1. epsilon-tantalum(III) nitride (10-10) surface (P-62m, no. 189), 12.1 Å film: PBE mean distance to the nearest neighbour 2.092 Å, distance between the film's outermost nuclei 10.21 Å, shortest distance between two atoms 2.051 Å
2. tetragonal HfSi5N8 (I-4, no. 82): HSE06@PBE calculated widest gap near the Fermi level 4.795 eV, calculated gap between filled and empty levels 4.795 eV
3. cubic InLaSr2 (Fm-3m, no. 225): LDA (remark: doubtful: it includes the strain energy of another functional's geometry) energy of mixing from Sr3In and La3In in the Fm-3m structure 195.4 meV/atom
4. hexagonal Laves phase Mg2Ca, Mg_Ca (q = 0), 36-atom cell, Mg-rich: r2SCAN formation energy 0.24 eV
5. cubic Si4Ge3C (P-43m, no. 215): SCAN calculated band gap 0.00 eV
6. monoclinic NbTaYLaO8 (C2, no. 5): PBE (remark: doubtful) mean electron effective mass 2.75 electron masses
7. tetragonal ordered Mg0.2Cd0.8S0.8Te0.2 (100) surface (I-4m2, no. 119), 6.4 Å film: WC (remark: doubtful: it includes the strain energy of another functional's geometry) surface energy 0.48 J/m²
8. β-tin elemental silicon (001) surface, 10.6 Å film: SCC-DFTB (tight binding) (remark: doubtful) surface energy 0.58 J/m² [observed: Si (Fd-3m): surface energy 1.24 J/m² (single crystal, solid-vapour)]